the hexagonal C (0001)/orthorhombic WTe$_{2}$ (001) interface was studied in r²SCAN+rVV10, where its W$_{sep}$ equals 0.317 J/m2, its minimum distance across the interface d$_{min}$ equals 3.53 Å and its contact potential difference (CPD) equals -0.330 eV.